First-principles data

Ta2Mo2C3 [C2/m], (31-1) surface | RPBE | E_ads of CO (RPBE) -1.306 eV
Zn2Mo3O8 [No. 186], silver-for-zinc substitution | the study of a defect (r²SCAN, along one configuration coordinate) | FWHM of the defect emission band at 300 K 0.37 eV | Huang-Rhys factor of the defect 7.4
ZrCoSn(11-21) surface [No. 189] | r2SCAN | surface energy 1.5 J m-2
Zn7Ni8FeO16 [No. 166] | r²SCAN+U | heat of formation -1.4 eV atom⁻¹
Sc8ZrN6 [No. 148], temperature: 1600 | PET-MAD, by classical dynamics | average linear CTE (300–1600 K, MD with a universal MLIP) 10.6 ppm/°C
Nb3GeN [No. 63] | r2SCAN | heat of formation -0.8 eV atom⁻¹
Sc12C5N [No. 12] | r2SCAN | incompressibility 87 GPa
NaCu2NbS4 [Ama2] | r2SCAN | density ρ 3.22 g/cm3 | energy relative to the most stable decomposition products 24 meV/atom | cohesion energy 4.28 eV atom⁻¹
ordered Hf0.75Zr0.25N [No. 194], selenium in an interstitial position | r2SCAN (remark: with one N atom pushed out of its site, with the framework broken) | Eb of one added Se atom -6.88 eV
Mn2Co3Ga [No. 65] | r2SCAN | net magnetization 1.4 μB/atom
GaSnO2 [No. 166] | r2SCAN | incompressibility 146 GPa
B2 ScRu [Pm-3m] | PBEsol | density ρ 7.64 g/cm3 | energy relative to the most stable decomposition products -27 meV/atom | DOS at the Fermi level 0.95 per eV per atom [measured: density 7.4 g/cm³ (B2)]
KCu4Se2 [No. 166] | r2SCAN | heat of formation -0.3 eV atom⁻¹
LuAg16Ga7Al8Se32 [No. 82] | HSEsol | cell volume per atom 24 Å³/atom
Sn2O3 [P21/c], (010) surface | r²SCAN+rVV10 | VBM depth below vacuum (semi-local functional) 6.56 eV | electron affinity (semilocal DFT) 4.58 eV
Ir8As23N [No. 6] | r2SCAN | net magnetization 0.0 μB/atom